| crystal | system | theory | remark | total energy difference with respect to the wurtzite phase [meV per formula unit] |
|---|---|---|---|---|
| rock salt Al0.75Sc0.25N with P on 2.08% of the anion sites | cell and ions relaxed to zero stress, single Al<sub>36</sub>Sc<sub>12</sub>PN<sub>47</sub> SQS cell | PBEsol | the same calculation in r2SCAN+rVV10 missed its lab check | 123.3 |